Simulation summary

We ran kinetic Monte Carlo on the mean of r²SCAN and BEEF-vdW on atomic oxygen on the Ti(0001) surface following a 100 L O<sub>2</sub> exposure at 350 K (remark: a bulk oxide is more stable) and found that its oxygen coverage θ<sub>O</sub> is 0.99 ML.